TaIr3(110) on a Bi2O2Se(103) substrate; r2SCAN+rVV10; minimum atom–atom distance between film and substrate 2.06 Å; interface dipole (ID) 0.182 eV
hexagonal La(0001) on a Pd7Se2(100) substrate; r2SCAN+rVV10; minimum atom–atom distance between film and substrate 2.66 Å; ΔΦ (La relative to Pd7Se2) -1.46 eV
α-W(110) on a perovskite CaSnO3(100) substrate; r2SCAN+rVV10; minimum atom–atom distance between film and substrate 2.05 Å; interface dipole (ID) 0.948 eV
Ta(110) on a CsAgO(101) substrate; r2SCAN+rVV10; minimum atom–atom distance between film and substrate 2.04 Å; interface dipole (ID) 3.75 eV
Pm-3m TiTc(110) on Fm-3m CaS(100); r2SCAN+rVV10; minimum atom–atom distance between film and substrate 2.48 Å; interface dipole (ID) 2.34 eV
PbF2(111) on a Si(111) substrate; r2SCAN+rVV10; minimum atom–atom distance between film and substrate 1.67 Å
ScS(100) on a SiO2(100) [I-42d] substrate; r2SCAN+rVV10; minimum atom–atom distance between film and substrate 1.87 Å
YGe3(010) on a BeSe(110) substrate; r2SCAN+rVV10; minimum atom–atom distance between film and substrate 2.77 Å; interface dipole (ID) -1.11 eV
Sr2Ru3O10(110) on an InGaSb2(100) [zincblende (110)] substrate; r2SCAN+rVV10; minimum atom–atom distance between film and substrate 1.78 Å; interface dipole (ID) 0.434 eV
Mg(0001) on a Si3Ge(112) [diamond structure (110)] substrate; r2SCAN+rVV10; minimum atom–atom distance between film and substrate 2.64 Å; interface dipole (ID) -0.896 eV
P-3m1 Ta2C(0001) on R3m InSe(0001), fit 2; r2SCAN+rVV10; minimum atom–atom distance between film and substrate 2.50 Å; interface dipole (ID) -0.253 eV
I-42d MgGeP2(001) on Fd-3m Ge(100); r2SCAN+rVV10; minimum atom–atom distance between film and substrate 2.37 Å
TiN(100) on a GdGaO3(100) substrate; r2SCAN+rVV10; minimum atom–atom distance between film and substrate 1.93 Å; interface dipole (ID) -0.512 eV
NiSi(111) on a Li3TaO4(001) substrate; r2SCAN+rVV10; minimum atom–atom distance between film and substrate 1.73 Å; interface dipole (ID) 0.731 eV
P-6m2 ZrTe(10-11) on C2/m Zn2V2O7(110); r2SCAN+rVV10; minimum atom–atom distance between film and substrate 1.97 Å; interface dipole (ID) -1.83 eV
Cd(10-10) on an In4Se3(010) substrate; r2SCAN+rVV10; minimum atom–atom distance between film and substrate 2.73 Å; interface dipole (ID) -0.128 eV
Nb(110) on a Gd2O3(110) substrate; r2SCAN+rVV10; minimum atom–atom distance between film and substrate 2.02 Å; interface dipole (ID) 3.11 eV
Mo5Si3(100) on a cubic C(100) substrate, fit 2; r2SCAN+rVV10; minimum atom–atom distance between film and substrate 1.88 Å; interface dipole (ID) -1.20 eV
Fm-3m Pt(111) on Pm-3m CsAu(110); r2SCAN+rVV10; minimum atom–atom distance between film and substrate 2.72 Å; interface dipole (ID) 3.17 eV
I4/mmm In(110) on I41/amd TiO2(112); r2SCAN+rVV10; minimum atom–atom distance between film and substrate 2.26 Å; interface dipole (ID) -1.30 eV
Al(111) on a SrBi2O4(100) substrate; r2SCAN+rVV10; minimum atom–atom distance between film and substrate 1.84 Å; interface dipole (ID) 1.41 eV
V2AlC(0001) on an orthorhombic BiVO4(001) substrate; r2SCAN+rVV10; minimum atom–atom distance between film and substrate 1.97 Å; interface dipole (ID) -0.760 eV
P6222 NbGe2(10-11) on P42/nmc ZrO2(001); r2SCAN+rVV10; minimum atom–atom distance between film and substrate 2.02 Å; interface dipole (ID) -0.126 eV
Na(110) on an AlGaN2(100) [wurtzite (11-20)] substrate; r2SCAN+rVV10; minimum atom–atom distance between film and substrate 2.30 Å; interface dipole (ID) -1.18 eV
AuSn4(010) on an YNiSb(110) substrate, fit 2; r2SCAN+rVV10; minimum atom–atom distance between film and substrate 2.48 Å; interface dipole (ID) 0.625 eV
I-42m V3S(110) on F-43m CdTe(110); r2SCAN+rVV10; minimum atom–atom distance between film and substrate 2.72 Å; interface dipole (ID) -0.716 eV
Fm-3m YP(100) on P212121 Ag2GeO3(001); r2SCAN+rVV10; minimum atom–atom distance between film and substrate 2.11 Å; interface dipole (ID) -1.79 eV
Pnma TiSi(110) on P-43m Cu3TaS4(100); r2SCAN+rVV10; minimum atom–atom distance between film and substrate 2.25 Å; interface dipole (ID) -0.0896 eV
Fm-3m Cu(100) on I4mm BaSrTi2O6(110) [perovskite (100)]; r2SCAN+rVV10; minimum atom–atom distance between film and substrate 2.03 Å; interface dipole (ID) 0.426 eV
VH2(110) on an AgAlO2(10-10) substrate; r2SCAN+rVV10; minimum atom–atom distance between film and substrate 1.91 Å; interface dipole (ID) -0.798 eV
Pm-3n Nb3Au(111) on P-3m1 Ge2Sb2Te5(0001); r2SCAN+rVV10; minimum atom–atom distance between film and substrate 2.80 Å; interface dipole (ID) -0.804 eV
R-3m Bi(01-12) on Aea2 Si2CN4(100); r2SCAN+rVV10; minimum atom–atom distance between film and substrate 2.31 Å; interface dipole (ID) -1.42 eV